We ran r2SCAN meta-GGA on the coincidence interface of IrAl(110) with O-terminated α-quartz SiO2(0001) (10:6 lattice match, 0° rotation, strains of 1.4% and -0.6% in SiO₂) (remark: an idealized interface; a lower structure may exist; the partner has distorted) and found that its minimum interfacial Al-O distance is 1.70 Å, its minimum interfacial Al-Si distance is 3.00 Å, its minimum interfacial Ir-O distance is 3.05 Å and its minimum interfacial Ir-Si distance is 4.02 Å.
We ran r2SCAN meta-GGA on the coincidence interface of NiAl(110) with O-terminated α-quartz SiO2(0001) (15:8 lattice match, 30° rotation, strains of 2.9% and 0.8% in SiO₂) (remark: an idealized interface; a lower structure may exist; the partner has distorted) and found that its minimum interfacial Al-O distance is 1.72 Å, its minimum interfacial Al-Si distance is 2.82 Å, its minimum interfacial Ni-O distance is 2.18 Å and its minimum interfacial Ni-Si distance is 3.21 Å.
We ran r2SCAN meta-GGA on the coincidence interface of Al3Sc(111) with O-terminated α-quartz SiO2(0001) (3:4 lattice match, 30° rotation, strains of 1.7% and 1.7% in SiO₂) (remark: an idealized interface; the partner has distorted; a lower structure may exist) and found that its minimum interfacial Al-O distance is 1.75 Å, its minimum interfacial Al-Si distance is 2.98 Å, its minimum interfacial Sc-O distance is 2.05 Å and its minimum interfacial Sc-Si distance is 3.06 Å.